We ran HSE06 on r2SCAN+rVV10 geometries on a free-standing (101) film of 6 cation layers cut from polar orthorhombic (Pca21) ZrO2 (polar axis c, with 1 × (OH⁻ added on the positive face and H⁺ added on the negative face) per 37 Å² cell) (remark: not checked against measurements; sensitive to the arrangement of H; the k-mesh can miss a band edge) and found that its χ (bulk CBM, P⁺ surface) is 1.45 eV and its electron affinity from the bulk CBM at the negative polar surface is 1.42 eV.
We ran one-shot HSE06 on r2SCAN+rVV10 orbitals and geometries on a polar o-phase (Pca21) Hf0.5Zr0.5O2 (001) film with 6 layers of metal ions and vacuum on both sides (polar axis c, Hf and Zr in alternate planes, with 1 × (O replaced by N on the positive face and H⁺ added on the negative face) per 26 Å² cell) (remark: not checked against measurements; sensitive to the arrangement of H; the k-mesh can miss a band edge) and found that its χ (bulk CBM, P⁺ surface) is 3.09 eV and its electron affinity from the bulk CBM at the negative polar surface is 1.56 eV.
We ran one-shot HSE06 on r2SCAN+rVV10 orbitals and geometries on a free-standing HfO2 slab (parent phase: non-polar orthorhombic Pbcn, orientation: (110), cation layers: 3) (indexed on a 4.9 × 5.7 × 5.2 Å cell, bare) (remark: not checked against measurements; the k-mesh can miss a band edge) and found that its EA (bulk band edge, mean of both faces) is 1.24 eV.